- Ag2GeTe3 (Cm, monoclinic): vdW-DF2 average DOS within approximately ±0.4 eV of the Fermi level 0.309 states/eV per atom
- N3V4 (I4/mmm, tetragonal), iron on the vanadium site (Fe_V) (5-fold site), 1 in 20: r²SCAN (remark: doubtful) average DOS within approximately ±0.4 eV of the Fermi level 0.562 states/eV per atom, spin polarization ratio near the Fermi energy 4.68 %, M_tot per cell 6.276 Bohr magnetons, maximum spin magnetic moment on a single atom 3.114 Bohr magnetons
- MnTe4Ti (P-3m1, trigonal), neutral titanium on the tellurium site (Ti_Te) (next to 3 Mn), 24-atom cell: r²SCAN (remark: doubtful) average DOS within approximately ±0.4 eV of the Fermi level 0.445 states/eV per atom, spin polarization ratio near the Fermi energy 27.98 %, M_tot per cell 11.85 Bohr magnetons, maximum spin magnetic moment on a single atom 3.713 Bohr magnetons
- Au6Si (P4/mmm, tetragonal): r²SCAN average DOS within approximately ±0.4 eV of the Fermi level 0.305 states/eV per atom